In2Te5(I) in Cc | PET-OMat-S+D3(BJ) (machine-learned potential) (remark: without LO-TO splitting) | maximum zone-center phonon frequency (no LO-TO splitting) 195 cm^-1
AgBS2 in #15 | HSE06+D3 | calculated band gap 2.70 eV
In3AlSb2As2 in #160 | r2SCAN+SOC | N(E) within ~0.2 eV of EF 0.016 states/eV per atom
TaPtAl in #107 | r2SCAN | cell volume per atom 15.5 Å³/atom
SnNb2O6 in C2/c | PET-OMAD-S (machine-learned potential) (remark: without LO-TO splitting) | maximum zone-center phonon frequency (no LO-TO splitting) 858 cm^-1
Sr2MgAl2In in #8 | r2SCAN | average distance d_avg from In to the 10 nearest atoms 3.282 Å | average distance d_avg from Al to the 10 nearest atoms 3.284 Å
Ca2BiSb2 in #71, +2.4% biaxial strain in the (100) plane | rev-vdW-DF2 | lowest ω_opt(Γ) (< 0 if imaginary) 46.29 cm^-1
SrLuZn2Ga2 in P-3m1 | PBEsol | E_form -0.49 eV per atom
CsPS3 in #71 | r2SCAN | E_form -0.87 eV per atom
NaLaHf2O6 in #146 | HSE06 (remark: without LO-TO splitting) | maximum zone-center phonon frequency (no LO-TO splitting) 816 cm^-1
Y4N2Br3Cl3 in #8 | r2SCAN | cell volume per atom 25.1 Å³/atom
Hg5S2SeTe2 in #12 | r2SCAN | lowest ω_opt(Γ) (< 0 if imaginary) -45.92 cm^-1